First-principles data

Ti3O in P312, r2SCAN structure by PBEsol + Boltzmann transport with a constant mean free path (remark: not checked against measurements) → orbital MR (B ⊥ I, Bλ = 100 T nm, three-axis average) 2.0 %, orbital MR (B ⊥ I, Bλ = 1000 T nm, three-axis average) 44 %, ordinary (orbital) longitudinal magnetoresistance averaged over three axes at a field–mean-free-path product of 100 T nm 0.90 %, ordinary (orbital) longitudinal magnetoresistance averaged over three axes at a field–mean-free-path product of 1000 T nm 14 %